r2SCAN gives an extra Cd atom in hydrogenated amorphous silicon carbonitride (SiCN:H) with 39% H (charge +1, Fermi level at mid-gap, mean over cells' lowest sites) (remark: not checked against measurements; the glass is a bond-switching model; the glass settled further in some cells) a solution energy relative to bulk Cd of 2.31 eV and a dissolution energy with respect to a free Cd atom of 1.24 eV. HSE06 ΔSCF on r²SCAN geometries gives the N interstitial (N_{i}) in α-quartz silicon dioxide (space group No. 154) (charge +1, atom: Si with 3 O at 1.58 to 1.59 Å and 1 N at 1.88 Å, 1.9 Å from the defect) (remark: such values missed their lab check; the frozen core may make Si's shifts 10 to 20% too large) a Si 2p BE shift vs. pristine crystal of 1.40 eV. ωB97M-V/SMD//B3LYP-D4 with no outer waters gives [Ti(C3H4O3)(OH)2(H2O)2] in aqueous solution (distorted octahedral, singlet, ligand bound by 1 alcohol O and 1 carboxyl O; ligand, in any protonation state: L-lactate) a HOMO energy of -9.946 eV, an E_LUMO (possibly a diffuse state) of 0.532 eV, a continuum solvation free energy ΔG_solv of -183.3 kJ/mol and an electric dipole moment (μ) of 13.75 D. transition-state theory on rev-vdW-DF2//r²SCAN+rVV10 gives the reaction Ta(NMe2)5 → C10H29N5Ta* + H* (by C-H scission; Ta(NMe2)5 = pentakis(dimethylamido)tantalum) at a full inhibitor layer of acetylacetone (enol) (bound by Hacac → C5H7O2* + ½ H2; 2.7 per nm²), less one molecule per cell, on bare Cu(111) (1.48 nm² cell, gas at 10 Pa) (remark: not checked against measurements; an unconfirmed saddle; the inhibitors move aside, over an unknown barrier; with estimated vibrations) a kB T² d ln k/dT for the reaction from the adsorbed state at 250 °C of 0.49 eV, a log k (base 10, k in s⁻¹) for the surface reaction from the adsorbed state at 250 °C of 9.3 and a log10 of the reactive sticking probability at 250 °C of -3.6. r²SCAN ΔSCF on r²SCAN+rVV10 geometries gives a surface O atom (bonded to 3 Ru, and to Zr of the adsorbate; 0.1 Å above the adsorbate-free surface's top heavy atom) beside intact adsorbed Zr(NMe2)4 on Ru(0001)-(2×2) with 0.25 ML of O in hcp sites (θ = 0.99 nm⁻²) (remark: its lab check passed, but had no case like this) an O 1s binding energy (referenced to the Fermi level, calibrated to one measured line) of 530.39 eV. ωB97M-V//ωB97X-D3(BJ) predicts that the dissociation of NbF4Cl⁻ into NbF4⁻ and Cl in the gas phase (remark: not checked against measurements) has a D(0 K) of 4.34 eV. PBEsol predicts that the (50-52) twinning boundary in the WC-type phase of WC (remark: not checked against measurements) has a work of separation of 4.72 J/m2. DD-PBE0 + transition-state theory with r²SCAN prefactors predicts that O vacancy in amorphous Ga–Zn–O with a cation ratio Ga:Zn of 1:5 (number of atoms: 150, sample index: 3) (remark: a learned potential made the glass; not checked against measurements) has a lg(D / cm² s⁻¹) at 100 °C for q = +2 of -25.0, a lg(D / cm² s⁻¹) at 200 °C for q = +2 of -20.2, a lg(D / cm² s⁻¹) at 300 °C for q = +2 of -17.0 and a lg(D / cm² s⁻¹) at 400 °C for q = +2 of -14.8. r²SCAN+rVV10 gives substitutional In on the Al site at the 180° domain wall lying in the (11-20) plane of wurtzite AlN (armchair inversion domain boundary, charge state 0, one defect per 107 Å² of wall area) a shortest In bond length at the most stable site at the domain wall of 2.09 angstrom, a Bader partial charge of the indium atom at its most favorable site at the domain wall of 1.56 e, a d_min(In) in the preferred domain of 2.09 angstrom and a Bader atomic charge of In in the domain where it is most stable of 1.56 e. ωB97M-V without VV10//ωB97X-D3(BJ) predicts that gaseous Fe(CO)2(NO)2 (name: dicarbonyldinitrosyliron) (remark: spin-contaminated) has a net dipole moment of 1.60 D. a collision-limit estimate on r²SCAN-D4//PBE0-D3(BJ) predicts that the gas-phase reaction CaI2 → CaI + I (remark: not checked against measurements) has a log10 of the upper-bound first-order rate constant (s⁻¹) in the high-pressure limit at 200 °C of -23.2, a log10 of the upper-bound first-order rate constant (s⁻¹) in the high-pressure limit at 300 °C of -16.3 and a log10 of the upper-bound first-order rate constant (s⁻¹) in the high-pressure limit at 400 °C of -11.4. r²SCAN+rVV10 gives MoCl5 adsorbed on fluorinated monoclinic ZrO2(-111), with 18.0 F per nm² (coverage 0.75 per nm², intact) (remark: the surface is metastable, as it has a lower form; a bond of the surface opens) an adsorption-induced deformation energy of the surface of 1.96 eV, a deformation energy of the adsorbate of 1.22 eV, an interaction energy between the distorted adsorbate and distorted surface of -4.04 eV, an Ec^nl contribution to E_ads of -0.56 eV, an adsorption ΔZPE of 0.04 eV and a maximum adsorbate vibrational wavenumber (harmonic approximation) of 442 cm-1. r2SCAN predicts that an O atom (bonded to 2 Ga and 1 Zn; 3.49 Å from the defect) at an O vacancy (charge +2; the missing O was bonded to 1 Ga and 2 Zn; nearest metals Zn at 2.1 Å, Ga at 2.5 Å, Zn at 2.5 Å, Ga at 2.6 Å and Ga at 3.7 Å) in amorphous oxide of Ga and Zn in the atomic ratio 1:2 (remark: not checked against measurements; a learned potential made the glass; without the cell's charged background, about 0.2 eV higher per unit of positive charge; with the core hole its sign may differ) has an O 1s XPS binding energy shift (initial-state approximation) referenced to the mean of all O sites in the defect-free film of -0.12 eV and an initial-state contribution to the O 1s binding energy shift, referenced to the same atom with no defect present of -0.11 eV. r²SCAN on r²SCAN+rVV10 geometries gives a C atom (bonded to 2 H, C and S) of intact adsorbed EtSH on bare W(110) (coverage 0.88 per nm²) (remark: at best metastable, as a reacted form is lower) a ground-state Bader charge of C of -0.06 e, a Q_Bader of C (final state, incl. core-hole charge) of -1.09 e and an adsorbate's uptake of Bader electrons in response to core ionisation (overstates the charge transfer) of 0.69. HSE06 gives a pair made of substitutional Ga and substitutional Zn (Ga_{Si}–Zn_{Si}) in silicon (ground-state structure at each charge state q) a (0/1−) defect level above the top of the valence band of 0.23 eV, a pressure coefficient of ε(0/-1) − EV of -4 meV/GPa and a pressure derivative of the (0/-1) level depth below the conduction-band minimum of -14 meV/GPa. CCSD(T)//ωB97X-D3(BJ) predicts that the gas-phase dissociative ionization e⁻ + dmap → (CH3)2NCH2CHCH3⁺ (rearranged) + O + 2 e⁻ (parent molecule: 1-dimethylamino-2-propoxyl radical) (remark: not checked against measurements) has a thermochemical reaction threshold ΔE(0 K) of 8.73 eV.